Calculated properties

Crystal; Space group; System; Method; Phonon-limited resistivity at 300 K [μΩ cm]
CaIr2PSi; I4mm, #107; in the unit cell of CaCo2SiP; r²SCAN; 15
La2Si2Te; R-3m, #166; -; r²SCAN; 34
C3Nb4; I4/mmm, #139; in the unit cell of W4C3; GGA-PBEsol; 31
Ta5Ru; P4/mmm; -; GGA-PBEsol; 13
AlCuRhSc; F-43m, #216; -; GGA-PBEsol; 19
AgAl4Ni2Ru; P4/mmm, #123; -; r²SCAN; 16
C2Nb2W; R3m, #160; -; GGA-PBEsol; 21
InNi2Sb; P-6m2, #187; -; r²SCAN; 8